Calculated properties

Q: What does DFT-r2SCAN give for Zn3GaO4 (space group I-42m)?
A: The electronic DOS in a window of about ±0.2 eV centered on the Fermi energy is 0.095 states/eV per atom.

Task: estimate the DFT-PBEsol result for Cu2Co2PtNi (space group P4/mmm, tetragonal) (+1% (001) biaxial strain, out-of-plane dimension fixed).
Answer: electronic DOS in a window of about ±0.2 eV centered on the Fermi energy 1.150 states/eV per atom, degree of spin polarisation around E_F -68.69 %, highest spin moment of any atom 1.742 μ_B, energy difference ΔE with respect to the unstrained lattice 3.481 meV/atom and average of the two in-plane principal stresses (tension taken as positive) 4.570 GPa

Task: estimate the WC result for Mg2AlSn (space group I4/mmm, tetragonal).
Answer: electronic DOS in a window of about ±0.2 eV centered on the Fermi energy 0.395 states/eV per atom and mean Fermi speed 12.23 10⁵ m/s

Q: What does r²SCAN+SOC give for ZrAgInAl (space group Pmmm, orthorhombic)?
A: The electronic DOS in a window of about ±0.2 eV centered on the Fermi energy is 0.338 states/eV per atom and the mean Fermi speed is 6.256 10⁵ m/s.

Q: What does DFT-PBEsol give for SrZn2P4 (space group I4/mmm, tetragonal)?
A: The electronic DOS in a window of about ±0.2 eV centered on the Fermi energy is 0.269 states/eV per atom, the second-order elastic constant C11 is 127.7 GPa, the second-order elastic constant C12 is 31.57 GPa, the second-order elastic constant C13 is 56.71 GPa, the second-order elastic constant C33 is 91.86 GPa and the second-order elastic constant C44 is -2.66 GPa.

Task: estimate the WC result for beta′-TiNi2Al.
Answer: electronic DOS in a window of about ±0.2 eV centered on the Fermi energy 0.858 states/eV per atom and mean Fermi speed 2.905 10⁵ m/s

Q: What does r²SCAN+rVV10 give for Ge2S3Te (space group P3m1, trigonal)?
A: The electronic DOS in a window of about ±0.2 eV centered on the Fermi energy is 0.343 states/eV per atom.

Q: What does DFT-PBEsol give for PtNi2Pb (space group I-4m2) (on the lattice of PtNi2Ga)?
A: The electronic DOS in a window of about ±0.2 eV centered on the Fermi energy is 0.460 states/eV per atom, the mean Fermi speed is 5.455 10⁵ m/s and the highest spin moment of any atom is 0.000 μ_B.

Q: What does DFT-HSE06 give for MgLaAgSi2 (space group I-4m2, tetragonal)?
A: The electronic DOS in a window of about ±0.2 eV centered on the Fermi energy is 0.331 states/eV per atom.

Q: What does DFT-PBEsol give for MgNiGa (space group I4mm, tetragonal)?
A: The electronic DOS in a window of about ±0.2 eV centered on the Fermi energy is 0.378 states/eV per atom, the mean Fermi speed is 5.926 10⁵ m/s, the modulus of rigidity (Hill average) is 46.00 GPa, the E_Hill is 117.5 GPa, the second-order elastic constant C11 is 129.3 GPa and the second-order elastic constant C12 is 90.93 GPa.

Task: estimate the DFT-PBEsol result for SbB4P3As2 (space group R3m, rhombohedral) (under 6 GPa).
Answer: electronic DOS in a window of about ±0.2 eV centered on the Fermi energy 0.134 states/eV per atom

Q: What does SOGGA give for VWSe2Te2 (space group P-6m2)?
A: The electronic DOS in a window of about ±0.2 eV centered on the Fermi energy is 0.311 states/eV per atom, the degree of spin polarisation around E_F is -7.96 % and the highest spin moment of any atom is 0.888 μ_B.

Q: What does AM05 give for CrRu2Ga (space group Fm-3m, cubic) (with the lattice vectors of CrMn2Ga)?
A: The electronic DOS in a window of about ±0.2 eV centered on the Fermi energy is 0.726 states/eV per atom, the mean Fermi speed is 2.409 10⁵ m/s, the degree of spin polarisation around E_F is 73.43 % and the highest spin moment of any atom is 1.037 μ_B.

Task: estimate the DFT-PBEsol result for VNiSb (space group F-43m) (at 2.5 GPa).
Answer: electronic DOS in a window of about ±0.2 eV centered on the Fermi energy 0.992 states/eV per atom, mean Fermi speed 1.151 10⁵ m/s, degree of spin polarisation around E_F 85.02 % and highest spin moment of any atom 1.716 μ_B

Q: What does DFT-r2SCAN give for Y2CuAgC (space group P4/mmm)?
A: The electronic DOS in a window of about ±0.2 eV centered on the Fermi energy is 0.691 states/eV per atom.

Task: estimate the HSE03 result for Ni5SiAs (space group P4/mmm, tetragonal) (-0.5% axial strain in the [001] direction).
Answer: electronic DOS in a window of about ±0.2 eV centered on the Fermi energy 0.443 states/eV per atom, energy difference ΔE with respect to the unstrained lattice 0.113 meV/atom and σ (uniaxial, tension positive) -0.517 GPa

Q: What does OFR2 give for YCo2P2 (space group I4/mmm, tetragonal) ((100) in-plane biaxial strain of -0.8%)?
A: The electronic DOS in a window of about ±0.2 eV centered on the Fermi energy is 0.377 states/eV per atom, the degree of spin polarisation around E_F is 4.88 %, the highest spin moment of any atom is 0.675 μ_B, the energy difference ΔE with respect to the unstrained lattice is 2.217 meV/atom and the average of the two in-plane principal stresses (tension taken as positive) is -2.767 GPa.

Q: What does DFT-PBEsol give for PdZn3N (space group Pm-3m, cubic) (with the lattice vectors of PdCu3N)?
A: The electronic DOS in a window of about ±0.2 eV centered on the Fermi energy is 0.334 states/eV per atom, the direction-averaged Drude plasma frequency is 5.570 eV and the product of resistivity and electron mean free path, averaged over directions is 10.02 10⁻¹⁶ Ω m².

Task: estimate the r²SCAN+SOC result for Sr2PtAl (space group R3m) (+2% uniaxial strain along [11-20], other dimensions held).
Answer: electronic DOS in a window of about ±0.2 eV centered on the Fermi energy 0.784 states/eV per atom and mean Fermi speed 4.255 10⁵ m/s

Task: estimate the WC result for HfScZn2 (space group Fm-3m, cubic).
Answer: electronic DOS in a window of about ±0.2 eV centered on the Fermi energy 0.895 states/eV per atom and mean Fermi speed 2.550 10⁵ m/s

Q: What does OFR2 give for SiSn (space group R-3m, rhombohedral) (-1% axial strain in the [0001] direction)?
A: The electronic DOS in a window of about ±0.2 eV centered on the Fermi energy is 0.204 states/eV per atom, the energy difference ΔE with respect to the unstrained lattice is 1.336 meV/atom and the σ (uniaxial, tension positive) is -1.141 GPa.

Task: estimate the N12 result for anti-CdI2-type Ti2O.
Answer: electronic DOS in a window of about ±0.2 eV centered on the Fermi energy 0.390 states/eV per atom and mean Fermi speed 3.518 10⁵ m/s

Task: estimate the DFT-PBEsol result for La2NiP2 (space group I4/mmm, tetragonal) (+3% (100) biaxial strain, out-of-plane dimension fixed).
Answer: electronic DOS in a window of about ±0.2 eV centered on the Fermi energy 0.297 states/eV per atom, energy difference ΔE with respect to the unstrained lattice 18.75 meV/atom and average of the two in-plane principal stresses (tension taken as positive) 4.018 GPa

Q: What does PBEsol+SOC give for Rh5Cu (space group P4/mmm, tetragonal)?
A: The electronic DOS in a window of about ±0.2 eV centered on the Fermi energy is 1.339 states/eV per atom.